crystal, space group, case, method, result
SnSSe, -, atomically thin sheet, HSE, calculated band gap 1.70 eV
InAlPSb, Pmm2, "Si substituting for P, 1 in 8", GGA-PBEsol, ΔE_sub 1.30 eV